{"compound": "orthorhombic ordered Cu2Zn0.5Cd0.5GeSe4", "space_group": "Amm2", "method": "PBEsol", "energy of mixing from Cu2ZnGeSe4 and Cu2CdGeSe4 in the Fmm2 structure [meV/atom]": 3.172}